At the harmonic transition-state theory on RPBE//rev-vdW-DF2 level, the reaction Mo((CH3)3CN)2(N(CH3)2)* → Mo((CH3)3CN)2* + N(CH3)2* on Mo/N-terminated β-Mo2N(001) (remark: the program warned about an electronic state) shows a log10 of the forward rate coefficient in s⁻¹ at 200 °C of 7.9, a log10 of the forward rate coefficient in s⁻¹ at 300 °C of 8.9, a log10 of the forward rate coefficient in s⁻¹ at 400 °C of 9.6 and a log10 of the backward rate constant in site⁻¹ s⁻¹ at 300 °C and unit coverages of 5.1. According to harmonic transition-state theory on optB88-vdW//rev-vdW-DF2, the reaction iPr-amd* + N2H4* → HiPr-amd* + NH2NH* on Cu(111) (HiPr-amd: N,N'-diisopropylacetamidine, iPr-amd: N,N'-diisopropylacetamidinate) (remark: the same calculation in rev-vdW-DF2 missed its lab check on barriers) has a lg(kf/s⁻¹) at 200 °C, site-normalised, unit coverages of 6.3, a lg(kf/s⁻¹) at 300 °C, site-normalised, unit coverages of 7.2, a lg(kf/s⁻¹) at 400 °C, site-normalised, unit coverages of 7.7 and a log10 of the backward rate constant in site⁻¹ s⁻¹ at 300 °C and unit coverages of 7.4.